Simulation summary

monoclinic ZrO2 (P21/c), C on O's site next to C on O's site by hybrid DFT (HSE06) (remark: C_O–C_O(+6) may not be converged; a level of C_O–C_O may be missing) -> total magnetisation (charge state +6) 0 μB
BaSnS2 (P21/c), (001) surface, ending in S over Sn by r2SCAN+rVV10 -> γ$_{surf}$ 0.5 J m-2